Calculated properties

Cr16Si2Al9 [C2/m] (close pair) was studied in r2SCAN, where its shortest distance between the two Si atoms equals 2.563 Å.